Calculations on the etch reaction CrF3(s) + 3 HCl(g) → CrCl3(g) + 3 HF(g) of bulk solid CrF₃ (R-3c) with r²SCAN+rVV10 yield an overall ΔE per removed atom of 3.43 eV.
Calculations on ZrN (zirconium nitride) (Fm-3m) (under uniaxial compression along [111], all other stress components relaxed) with DFT (r2SCAN) yield a [1-10] lateral strain at a longitudinal compressive strain of 12% of 3.9 %, a [1-10] lateral strain at a longitudinal compressive strain of 14% of 4.7 %, a [1-10] lateral strain at a longitudinal compressive strain of 16% of 5.6 %, a [1-10] lateral strain at a longitudinal compressive strain of 18% of 6.5 %, a [1-10] lateral strain at a longitudinal compressive strain of 20% of 7.7 % and a [1-10] lateral strain at a longitudinal compressive strain of 22% of 8.9 %.
Calculations on a shorted capacitor of tetragonal (P42/nmc) ZrO2 (100) between Ta-ended TaN(111) electrodes (8 cation planes thick, clamped to the polar phase's lattice, pseudocubic indices, fourfold axis in the plane along the polar phase's long axis, rock-salt TaN strained to fit the film, abrupt single-domain model) with PBEsol on r²SCAN+rVV10 geometries (remark: not checked against measurements; an electrode reconstructed; a band edge may be pinned at the Fermi level; an electrode reconstructed in the reference capacitor) yield an energy relative to the polar capacitor attributable to the two interfaces plus the field of -0.30 J m⁻².
With LAK on r²SCAN geometries, we obtain for an O atom (bonded to 3 In; 2.05 Å from the defect) at interstitial H (charge +1; as a hydroxyl; nearest metals In at 2.4 Å, In at 2.6 Å, Ga at 2.8 Å, In at 2.8 Å and In at 3.0 Å) in a-InGaO (In:Ga = 3:1) (remark: such values missed their lab check; a learned potential made the glass; includes a lasting rearrangement of the glass) a ¹⁷O quadrupolar coupling constant C_Q of 5.46 MHz.
With PBEsol + harmonic transition-state theory on rescaled r²SCAN geometries and vibrations, we obtain for interstitial S (Sᵢ) diffusion in Ni₂Al₃ intermetallic (P-3m1) (S on the Ni site with that Ni atom displaced, fastest direction, in the (001) plane, 1 bar each of H₂S and H₂, dilute limit, no compound formation) (remark: not checked against measurements; the lowest interstitial has a host atom off its site, which may take a high barrier to reach; in the undisturbed crystal it would dissolve less, bind to vacancies more strongly and perhaps move faster; one saddle of the network is mostly a move of host atoms, with an assumed prefactor; reaching this path from the most stable site may cost more) a log₁₀ of the permeability Φ (atoms m⁻¹ s⁻¹) at 100 °C of -5.4, a log₁₀ of the permeability Φ (atoms m⁻¹ s⁻¹) at 400 °C of 6.1 and a log₁₀ of the permeability Φ (atoms m⁻¹ s⁻¹) at 800 °C of 11.4.
With DD-r²SCAN, we obtain for In-site Ag (AgIn) in InP (indium phosphide) (total spin moment of 1 μB in the -1 charge state and 0 μB in the -2 charge state) (remark: such barriers missed their lab check, and real ones can be far lower) a classical electron capture barrier at charge -1 from the configuration coordinate diagram of 0.70 eV, a Marcus barrier for conduction-band electron capture by the -1 charge state of 0.88 eV and an E_b (Marcus), hole capture, q = -2 of 0.70 eV.
Calculations on ZrC (zirconium carbide) (Fm-3m) ([111] tensile deformation with full transverse and shear relaxation) with DFT (r2SCAN) (remark: not checked against measurements; in r2SCAN an instability sets in before the peak) yield a nominal tensile strain at the stress maximum of 35 %.
With hybrid DFT (HSE06), we obtain for interstitial H near the interface of amorphous Y2O3 on amorphous SiO2 (1.3 Å into the amorphous SiO2 from interface 1, bonded to 1 O at charge +1, bonded to 1 Si at charge -1, Fermi level at the VBM of amorphous Y2O3, against H2 molecules) (remark: one site in one model; not checked against measurements) a ΔE_f, charge state +1 of -3.06 eV and a ΔE_f, charge state 0 of 2.51 eV.